1. Nd3PuN4 in P2/c: r²SCAN net moment without 4f moments 0.00 μB per formula unit